{"formula": "the aqueous cleavage of the Si-Si bond of SiF3-SiH(SiH3)2 (a cluster model of silicon) by water", "case": "3 further explicit waters, in pure water, associative path", "xc": "ωB97M-V/SMD//B3LYP-D4", "remark": "this method missed its lab check", "gas-phase electronic part of the Gibbs energy barrier at 25 °C [kJ/mol]": 89.7, "continuum solvation part of the Gibbs energy barrier at 25 °C [kJ/mol]": -60.8, "zero-point part of the Gibbs energy barrier at 25 °C [kJ/mol]": 2.2, "thermal enthalpy part of the Gibbs energy barrier at 25 °C [kJ/mol]": -0.5, "entropic (-TΔS) part of the Gibbs energy barrier at 25 °C [kJ/mol]": 45.0}
{"formula": "amorphous In2O3", "case": "O atom (bonded to 4 In; 2.02 Å from the defect) at interstitial H (charge +1; as a hydroxyl; nearest metals In at 2.4 Å, In at 2.4 Å, In at 2.5 Å, In at 2.7 Å and In at 3.5 Å)", "xc": "HSE06 on r2SCAN geometries", "remark": "such values missed their lab check; a learned potential made the glass; the structure isn't a minimum in HSE06", "quadrupole coupling C_Q of ¹⁷O [MHz]": 2.15}
{"formula": "hydroxylated α-Al2O3 (0001) facet with bridge-bonded OH at a surface concentration of 15.3/nm²", "case": "O atom (in C4H10AlO; bonded to C and Al; accepting an H bond from O) of the adsorbed product of the step O-AlEt2* + H2O2 → O-AlEt(OEt)* + H2O (earlier: AlEt3 monomer binds at O-H and loses Et as C2H6), coverage 0.73 per nm²", "xc": "HSE06 ΔSCF on r2SCAN+rVV10 geometries", "remark": "not checked against measurements; the product may have lower forms", "core-level O 1s binding-energy shift (relative to O bonded to H and O in gaseous H2O2) [eV]": -5.73}
{"formula": "a-In-Zn-O (cation ratio In:Zn = 2:1)", "case": "O atom (neighbours Zn at 1.92 Å (which has 3 O), In at 2.06 Å (6 O), In at 2.09 Å (4 O); 2.63 Å from the defect) at an O vacancy (charge +2; the missing O was bonded to 3 In; nearest metals In at 2.4 Å, In at 2.5 Å, Zn at 2.8 Å, In at 3.2 Å and In at 3.4 Å)", "xc": "r²SCAN", "remark": "not checked against measurements; a learned potential made the glass; without the cell's charged background, about 0.2 eV higher per unit of positive charge; with the core hole its sign may differ", "initial-state O 1s binding-energy shift (relative to its element's mean in the defect-free film) [eV]": 0.39, "initial-state O 1s binding-energy shift (relative to the same atom without the defect) [eV]": 0.43}
{"formula": "H at an O vacancy site in amorphous In Mg oxide with In and Mg in the atomic ratio 5:1", "case": "charge +1, with H bonded to In at 1.89 Å, In at 1.99 Å, Mg at 2.25 Å, and 2.61 Å from the nearest O", "xc": "r²SCAN", "remark": "a learned potential made the glass; this method's wavenumbers just missed their lab check", "highest harmonic wavenumber of H [cm-1]": 1461, "Bader charge of H [e]": -0.53}
{"formula": "Ge-Ge + H complex at a regular bond near the nitrided GeO2/Ge(001) interface", "case": "1.1 Å into the Ge from interface 2", "xc": "r²SCAN", "remark": "one site in one model; the passivant doesn't stay bonded at the defect; the defect moves or rebonds away from this site; its depth differs with its charge; not checked against measurements", "binding energy (positive if bound) relative to a free H atom (Fermi level at the CBM of Ge) [eV]": 2.12}
{"formula": "otherwise H-covered Ge(110)", "case": "band of the Ge-H stretch of GeH bonded to three Ge (2 modes per cell) beside the reacting site before the step Si2H6(g) → Si2H5* + H* (at two bonded surface atoms (bare Ge and bare Ge)), 1.4 nm² cell", "xc": "PBEsol", "remark": "not checked against measurements", "infrared intensity (per cell, field normal to the surface) [km/mol]": 29}
{"formula": "niobium trialuminide", "sg": "I4/mmm", "case": "D022 structure, in tension along [001], other stresses relaxed", "xc": "r²SCAN", "remark": "past the first instability in r2SCAN", "transverse strain (perpendicular to the load and to [100], at 17.5% tensile strain) [%]": -1.2, "transverse strain (perpendicular to the load and to [100], at 20% tensile strain) [%]": -1.3, "transverse strain (perpendicular to the load and to [100], at 22.5% tensile strain) [%]": -1.5, "transverse strain (perpendicular to the load and to [100], at 25% tensile strain) [%]": -1.6, "transverse strain (perpendicular to the load and to [100], at 27.5% tensile strain) [%]": -1.7, "transverse strain (perpendicular to the load and to [100], at 30% tensile strain) [%]": -1.8}
{"formula": "16-formula-unit rock-salt MgO cell with 1 Hf on the Mg sublattice and 1 empty Mg site", "case": "lowest arrangement found, stress-free, space group I4/mmm, pseudocubic axes a ≤ b ≤ c, single domain at 0 K and fixed strain", "xc": "LDA", "remark": "not checked against measurements; r2SCAN+rVV10 misses the rise in permittivity seen in real (Be,Mg)O films", "permittivity between fields of ±1 MV/cm (along c)": 11.3, "polarization induced by 1 MV/cm (along c) [μC/cm²]": 0.91, "energy density stored at 1 MV/cm (along c) [J/cm³]": 0.45}
{"formula": "amorphous In-Ga-Zn oxide (In:Ga:Zn = 1:2:1)", "case": "Zn atom (neighbours O at 1.92, 1.93 and 1.95 Å; H at 1.71 Å; nearest metal Ga at 3.12 Å; 1.71 Å from the defect) at an O vacancy holding one H (charge +1; as H on metal; the missing O was bonded to 2 In, 1 Ga and 1 Zn; nearest metals Zn at 2.0 Å, In at 2.2 Å, In at 2.3 Å, Ga at 2.5 Å and In at 3.3 Å)", "xc": "r²SCAN", "remark": "not checked against measurements; a learned potential made the glass; without the cell's charged background, about 0.2 eV higher per unit of positive charge; with the core hole its sign may differ", "initial-state Zn 1s binding-energy shift (relative to its element's mean in the defect-free film) [eV]": 0.53, "initial-state Zn 1s binding-energy shift (relative to the same atom without the defect) [eV]": 0.68}
{"formula": "S on Si's site with added H near the interface of HfO2/SiO2 on Si0.75Ge0.25(001) strained to Si", "case": "2.5 Å into the Si0.75Ge0.25 from interface 1, the upper (001) face of Si0.75Ge0.25 against SiO2", "xc": "r²SCAN", "remark": "one site in one model; one charge is only metastable; includes a wider rearrangement of the stack; the same calculation in HSE06 missed its lab check", "transition level above valence band of Si0.75Ge0.25 (0/-1) [eV]": 0.67}
{"formula": "bare monoclinic HfO2(001) substrate", "case": "ordered monolayer of the phosphonic acid C6H6F9O3P (R-PO(OH)2 → RPO3H* + H*, R = 1H,1H,2H,2H-perfluorohexyl, H* on a surface anion), 2.53 molecules per nm², 2 per cell", "xc": "r2SCAN+rVV10 on rev-vdW-DF2 geometries", "remark": "not checked against measurements; the surface may rebuild to a lower form; protons moved, so the layer isn't quite the equation's product; includes a rearrangement of the surface", "reaction energy per molecule (from the uncoated surface and the gas, negative if favourable) [eV]": -4.84}
{"formula": "clean (0001) surface of cobalt", "case": "etch step CH3Cl(g) → CH3 (on 3 Co) + Cl (on 3 Co) (CH3Cl breaking its C-Cl bond), 0.84 nm² cell", "xc": "RPBE//r2SCAN+rVV10", "remark": "not checked against measurements; a higher saddle may lie on the way; the saddle covers only a later part of the step; the saddle covers only part of the step; the saddle may be that of another motion", "reverse barrier [eV]": 0.21}
{"formula": "a-Ga-Zn-O (cation ratio Ga:Zn = 5:1)", "case": "Ga atom (bonded to 4 O at 1.83 to 1.90 Å), defect-free, quenched sample 5", "xc": "r2SCAN with semicore states", "remark": "such values missed their lab check; a learned potential made the glass; the sign means little, as η is near 1", "quadrupole coupling C_Q of ⁷¹Ga [MHz]": -19.9}
{"formula": "w-ZnO:Be with Be at 8.33% of cation sites", "case": "(0001) film at 0% biaxial strain, one quasi-random Zn44Be4O48 cell, uniform polarization reversal through the layered hexagonal structure", "xc": "HSE06 on r2SCAN+rVV10 geometries", "remark": "not checked against measurements", "switching barrier [meV per formula unit]": 264.1}
{"formula": "gas-phase GeH4 activation by Ir(acac)(CO) via oxidative addition to form IrH(GeH3)(acac)(CO)", "case": "acac: acetylacetonate", "xc": "ωB97M-V//ωB97X-D3(BJ)", "remark": "this method missed its lab check on transition metals' reaction enthalpies", "reaction enthalpy at 298 K [kJ/mol]": -234.1, "Gibbs energy of reaction at 100 °C and 1 bar [kJ/mol]": -181.3, "Gibbs energy of reaction at 200 °C and 1 bar [kJ/mol]": -166.5, "Gibbs energy of reaction at 300 °C and 1 bar [kJ/mol]": -151.9, "Gibbs energy of reaction at 400 °C and 1 bar [kJ/mol]": -137.3}
{"formula": "H atom transfer from adsorbed CH2C(CH2)NH2 to the Al-terminated NiAl(100) surface, leaving CH2C(CH2)NH*", "xc": "harmonic transition-state theory on rev-vdW-DF2", "remark": "this method missed its lab check on barriers", "log10 of the forward rate constant in s⁻¹ (200 °C)": 5.5, "log10 of the forward rate constant in s⁻¹ (300 °C)": 6.8, "log10 of the forward rate constant in s⁻¹ (400 °C)": 7.6, "log10 of the backward rate constant in s⁻¹ (300 °C, per site at unit coverages)": -3.6}
{"formula": "rutile germania", "case": "Sc_Ge, in its lowest form at each charge", "xc": "HSEsol", "remark": "not checked against measurements", "lowest principal value of the elastic dipole (positive if it expands the crystal) (charge -1, Fermi level at the valence band top) [eV]": 8.9, "middle principal value of the elastic dipole (positive if it expands the crystal) (charge -1, Fermi level at the valence band top) [eV]": 18.3, "highest principal value of the elastic dipole (positive if it expands the crystal) (charge -1, Fermi level at the valence band top) [eV]": 18.5}
{"formula": "amorphous In-Ga-Zn oxide (In:Ga:Zn = 2:3:1)", "case": "Ga atom (bonded to 4 O; 3.31 Å from the defect) at an O vacancy (charge +2; the missing O was bonded to 2 In, 1 Ga and 1 Zn; nearest metals In at 2.1 Å, Ga at 2.2 Å, In at 2.3 Å, Zn at 2.6 Å and In at 3.2 Å)", "xc": "HSE06 on r2SCAN geometries", "remark": "such values missed their lab check; a learned potential made the glass", "quadrupole coupling C_Q of ⁷¹Ga [MHz]": -13.1}
{"formula": "amorphous Ga-Zn oxide (Ga:Zn = 2:1)", "case": "O atom (bonded to 2 Ga and 1 Zn at 1.81 to 2.00 Å), defect-free, quenched sample 6", "xc": "LAK on r2SCAN geometries", "remark": "such values missed their lab check; a learned potential made the glass", "quadrupole coupling C_Q of ¹⁷O [MHz]": 4.37}
{"formula": "amorphous In-Ga oxide (In:Ga = 3:1)", "case": "O atom (neighbours In at 2.07 Å (which has 6 O), In at 2.10 Å (4 O), In at 2.11 Å (5 O); 2.62 Å from the defect) at an O vacancy holding one H (charge -1; as H on metal; the missing O was bonded to 4 In; nearest metals In at 1.7 Å, In at 2.3 Å, In at 2.4 Å, In at 2.7 Å and In at 3.2 Å)", "xc": "r2SCAN ΔSCF", "remark": "not checked against measurements; a learned potential made the glass; it may ionize in a larger cell; metals trap two of the electrons, and in HSE06 such forms are almost never as stable as charge +1; without the cell's charged background, about 0.2 eV higher per unit of positive charge", "core-level O 1s binding-energy shift (relative to its element's mean in the defect-free film) [eV]": -0.73}
{"formula": "4H-silicon carbide", "case": "P_C-Al_Si pair, 4H polytype, charge 0, on the C site with 4 Si at 1.89 Å and the Si site with 4 C at 1.88 to 1.89 Å", "xc": "r²SCAN", "Bader charge of C (mean over 3 atoms 2.4 Å from the defect's centre) [e]": -2.79, "Bader charge of Si (mean over 3 atoms 2.7 Å from the defect's centre) [e]": 2.66, "Bader charge of Si (mean over 4 atoms 3.2 Å from the defect's centre) [e]": 2.75, "Bader charge of Si (mean over 3 atoms 3.7 Å from the defect's centre) [e]": 2.74, "Bader charge of C (one atom 3.9 Å from the defect's centre) [e]": -2.74, "Bader charge of Si (one atom 4.3 Å from the defect's centre) [e]": 2.72}
{"formula": "reaction SiH3CH3* → CH3* + SiH3* on Si-terminated MnP-type RhSi(011) (axes b < a < c) precovered with 4.4 CH2CHCH2 per nm²", "case": "1.58 nm² cell", "xc": "r2SCAN+rVV10//rev-vdW-DF2", "remark": "the same calculation in rev-vdW-DF2 missed its lab check on clean surfaces' barriers; the barrier may be too high, as the path starts above the reactants' lowest state; the layer rearranges into a higher form than its reference, and a lower one may exist", "activation barrier from the adsorbed reactant [eV]": 4.21, "energy of the transition state relative to the gas-phase reactant [eV]": 3.90}
{"formula": "platinum (111) with 1/4 ML of oxygen adsorbed in fcc hollows (2×2)", "case": "reaction Pt(MeCp)Me3 → C9H15Pt* + H* (dissociative adsorption), 1.07 nm² cell", "xc": "r2SCAN+rVV10", "remark": "not checked against measurements; its electronic state is in doubt", "adsorption energy before reaction (negative if bound) [eV]": -1.34, "reaction energy (from the separated reactants to the product) [eV]": -0.79, "reaction energy (from the separated reactants to the product, at the best site found) [eV]": -1.82}